Formula & Space group & Method & Result \\
\hline
Ba2PuO2(PO4)2 & C2/m & r²SCAN & shortest P–O bond length 1.52 Å; shortest Pu–O bond length 1.75 Å; shortest Ba–O bond length 2.67 Å \\
Ca2Ga2Al5 & P4/mmm & r²SCAN & shortest Ga–Ga distance 2.45 Å; shortest Ga–Al bond length 2.63 Å; shortest Ca–Al bond length 2.95 Å; shortest Ca–Ga bond length 3.19 Å \\
MoZnAl2 & I4/mmm & r²SCAN & shortest Al–Al distance 2.66 Å; shortest Mo–Zn bond length 2.66 Å \\
VAsP & C2/m & r²SCAN & shortest P–P distance 2.28 Å; shortest V–P bond length 2.43 Å; shortest V–As bond length 2.55 Å \\
Zr2O & P-3m1 & r²SCAN & shortest Zr–O bond length 2.32 Å \\
Li9Mg3(PO4)4F3 & P6_3 & r²SCAN & shortest P–O bond length 1.53 Å; shortest Li–F bond length 1.88 Å; shortest Li–O bond length 1.93 Å; shortest Mg–O bond length 2.02 Å \\
SrCaNi & P2_1/m & r²SCAN+rVV10 & shortest Ni–Ni distance 2.28 Å; shortest Ca–Ni bond length 2.80 Å; shortest Sr–Ni bond length 3.05 Å \\
C16H21N3 & Cc & r²SCAN+rVV10 & shortest C–H bond length 1.08 Å; shortest C–N bond length 1.34 Å \\
ScCo2GeC & Cmcm & r²SCAN & shortest Co–C bond length 1.71 Å; shortest Co–Ge bond length 2.32 Å; shortest Sc–C bond length 2.48 Å \\
TaV2Ga2 & P4/mbm & r²SCAN & shortest Ga–Ga distance 2.42 Å; shortest V–Ga bond length 2.50 Å; shortest Ta–Ga bond length 2.68 Å \\
FrMo3O8 & P-3m1 & r²SCAN+U & shortest Mo–O bond length 1.73 Å; shortest Fr–O bond length 3.37 Å \\
Zr6RhIn2 & P-62m & r²SCAN & shortest Zr–Rh bond length 2.68 Å; shortest Zr–In bond length 3.04 Å \\
Ca2BiGaO6 & P21/c & r²SCAN & shortest Ga–O bond length 2.00 Å; shortest Bi–O bond length 2.10 Å; shortest Ca–O bond length 2.33 Å \\
HfPdAg & C2/m & r²SCAN & shortest Hf–Pd bond length 2.76 Å; shortest Ag–Ag distance 2.83 Å \\
Sc4Ir5In & P4/mmm & r²SCAN & shortest Sc–Ir bond length 2.75 Å; shortest Ir–In bond length 2.81 Å \\
TiMn5Al4 & P4/mmm & r²SCAN & shortest Mn–Al bond length 2.63 Å; shortest Ti–Mn bond length 2.64 Å \\
K3Rh2IrO6 & C2/m & r²SCAN & shortest Ir–O bond length 2.09 Å; shortest Rh–O bond length 2.09 Å; shortest K–O bond length 2.64 Å \\
Cu6SnGe & Pmm2 & r²SCAN & shortest Cu–Cu distance 2.56 Å; shortest Cu–Ge bond length 2.59 Å; shortest Cu–Sn bond length 2.67 Å \\
KPuTe4 & P4/nbm & r²SCAN+rVV10 & shortest Te–Te distance 2.79 Å; shortest Pu–Te bond length 3.25 Å; shortest K–Te bond length 3.61 Å \\
RbTlCl2F2 & Cmcm & r²SCAN+rVV10 & shortest Tl–F bond length 2.25 Å; shortest Tl–Cl bond length 2.43 Å; shortest Rb–F bond length 2.90 Å \\
C12H11N5O2S & Pc & r²SCAN+rVV10 & shortest H–N bond length 1.02 Å; shortest C–H bond length 1.08 Å; shortest O–N bond length 1.23 Å; shortest C–N bond length 1.34 Å; shortest C–S bond length 1.68 Å \\
CaMgSb2 & Pnma & r²SCAN+rVV10 & shortest Mg–Sb bond length 2.87 Å; shortest Sb–Sb distance 2.92 Å; shortest Ca–Sb bond length 3.26 Å \\
BiClF8 & P-1 & r²SCAN+rVV10 & shortest Cl–F bond length 1.59 Å; shortest Bi–F bond length 1.98 Å \\
YMg6Ag4 & P-6m2 & r²SCAN & shortest Mg–Ag bond length 2.72 Å; shortest Y–Mg bond length 3.45 Å \\
La16Ni8O33 & I-4 & r²SCAN+U & shortest Ni–O bond length 1.94 Å; shortest La–O bond length 2.33 Å \\
Y2MnF8 & C2/m & r²SCAN+U & shortest Y–F bond length 2.21 Å; shortest Mn–F bond length 2.22 Å \\
La2Mg4CoCu & Amm2 & r²SCAN & shortest La–Co bond length 2.27 Å; shortest Mg–Cu bond length 2.71 Å; shortest Mg–Co bond length 2.75 Å; shortest La–Cu bond length 2.88 Å \\
PtCu5Al6 & Immm & r²SCAN & shortest Cu–Al bond length 2.52 Å; shortest Pt–Al bond length 2.60 Å \\
Na3Y2UTe6 & C2/m & r²SCAN+rVV10 & shortest Y–Te bond length 3.09 Å; shortest U–Te bond length 3.16 Å; shortest Na–Te bond length 3.18 Å \\
Mg2FeRh4Sn & P4/mmm & r²SCAN & shortest Fe–Rh bond length 2.64 Å; shortest Mg–Rh bond length 2.64 Å; shortest Rh–Sn bond length 2.70 Å \\
Na3La3PaS8 & R-3m & r²SCAN+rVV10 & shortest Pa–S bond length 2.74 Å; shortest La–S bond length 2.88 Å; shortest Na–S bond length 2.95 Å \\
C11H7ClFN3O & Cc & r²SCAN+rVV10 & shortest H–N bond length 1.02 Å; shortest C–H bond length 1.08 Å; shortest C–O bond length 1.23 Å; shortest C–N bond length 1.33 Å; shortest C–F bond length 1.35 Å; shortest C–C distance 1.38 Å \\